Computed values

| crystal | space group | case | functional | remark | result |
|---|---|---|---|---|---|
| Au₅SnAs₂ (gold tin arsenide) | Immm | - | HSE06 | - | V/N 19.9 A^3/atom |
| HfMn₄P₂ (hafnium manganese phosphide) | P4₂/mnm | (001) surface, 9.0-Å-thick slab | PET-OMat-S (machine-learned potential) | - | specific surface energy 2.47 J/m² |
| bixbyite In2O3 | Ia-3 | Fe substituting for In (site 1 of 2), 1 in 16 | PBEsol | - | calculated HOMO-LUMO gap 0.290 eV |
| Ba-Ga compound Ba₄Ga | I4/m | (001) surface, 12.5-Å-thick slab | r2SCAN | - | specific surface energy 0.52 J/m² |
| Mo-Ru-Al compound MoRuAl | I4mm | (110) surface, 4.2-Å-thick slab | r2SCAN | - | average DOS within approximately ±0.2 eV of the Fermi level 0.804 states/eV per atom |
| CaSi3 | I4/mmm | Bi substituting for Si (site 2 of 2), 1 in 48 | rVV10 | doubtful: it includes the strain energy of another functional's geometry | energy of substitution 0.79 eV |
| Ag₂CuPTe₄ | I4̄ | cadmium incorporated on the silver sublattice (site 2 of 2), 1 of 8 replaced | r2SCAN+D3(BJ) | - | energy of substitution -0.33 eV |
| Hf3TiRu2 | Amm2 | - | MACE-MPA-0 (machine-learned potential) | - | K0 156 GPa |
| Na₂GeS₃ | P2₁/c | gallium incorporated on the germanium sublattice, 25% Ga-doped | TASK | - | total spin moment per cell 0.940 μB; highest spin moment of any atom 0.241 μB |
| Zr₃SeTe₅ | P3m1 | neutral tellurium vacancy (site 5 of 5), 36 atoms per supercell | rVV10 | - | average outward breathing displacement of the defect's nearest neighbours 0.070 angstrom; maximum atomic displacement in the host lattice 0.072 angstrom |
| Mn₃IrSi (manganese iridium silicide) | P2₁3 | - | PBEsol+DMFT | - | largest screened d-shell local moment in the paramagnetic phase 2.490 μB; largest equal-time local magnetic moment of any d shell 2.983 μB |
| alpha-trisilicon tetranitride | - | niobium incorporated on the silicon sublattice (site 2 of 2), 1 of 24 replaced | MS1 | doubtful: differences from other cells or methods may come from unequal k-meshes, smearings or other settings | highest spin moment of any atom 0.703 μB |